Compound & Space group & System & Theory & Remark & Result & experimental value \\
\hline
Mn3FeCo4 & P4/mmm & - & r²SCAN & without LO-TO splitting & maximum zone-center phonon frequency (no LO-TO splitting) 314 cm-1 & - \\
Ti$_2$Si$_5$C$_7$ & R3m & -2.25% (0001) biaxial strain, out-of-plane dimension fixed & r²SCAN & - & hole eff. mass (directional harmonic avg.) 0.850 mₑ; energy relative to the unstrained structure 19.66 meV/atom; mean in-plane stress σ$_∥$ (positive = tensile) -13.07 GPa & - \\
α-Si$_3$N$_4$ & - & under +1.8% shear between [0001] and [11$\bar{2}$0] & r²SCAN & - & electron band mass 0.69 mₑ & Si3N4 (amorphous): electron mass = 0.5 m_e (film, approximate value) \\
Pd$_3$Au & Cmmm & - & LAK & - & theoretical bandgap 0.00 eV & - \\